DFT results

## AgPt5Si (P4/mmm)
r2SCAN + Boltzmann transport with electron-phonon scattering results
remark: this method missed its lab check on Hall coefficients for a constant mean free path
ordinary low-field Hall coefficient RH for B ∥ a at 295 K (negative for electrons): -0.759 ×10⁻¹⁰ m³/C
initial slope dρ_H/dB of the ordinary Hall resistivity at 295 K for B ∥ c (negative if electron-like): -2.58 ×10⁻¹⁰ m³/C
orientation-averaged normal Hall coefficient at 295 K (low field, negative for n-type conduction): -1.37 ×10⁻¹⁰ m³/C
phonon-limited μH at 295 K (from directional averages): 10 cm²/(V s)

## LaZn4 (Cmcm), at the r2SCAN equilibrium geometry, lattice constants ordered c < a < b
r2SCAN + Boltzmann transport with a constant mean free path results
remark: this method missed its lab check; the bands' parts of the mean Hall coefficient nearly cancel, so unequal scattering could change even its sign
ordinary low-field Hall coefficient RH for B ∥ a at 295 K (negative for electrons): 0.736 ×10⁻¹⁰ m³/C
ordinary RH at 295 K (H ∥ b, low-field limit, negative if electron-like): -1.46 ×10⁻¹⁰ m³/C
initial slope dρ_H/dB of the ordinary Hall resistivity at 295 K for B ∥ c (negative if electron-like): -2.98 ×10⁻¹⁰ m³/C
orientation-averaged normal Hall coefficient at 295 K (low field, negative for n-type conduction): -1.23 ×10⁻¹⁰ m³/C